Simulation summary

| compound | symmetry | method | remark | mixing energy relative to Sr3Sn5 and Ca3Sn5 in the Cmcm structure [meV atom⁻¹] |
|---|---|---|---|---|
| orthorhombic ordered Sr2.5Ca0.5Sn5 | Amm2, No. 38 | LDA | doubtful: it includes the strain energy of another functional's geometry | -0.170 |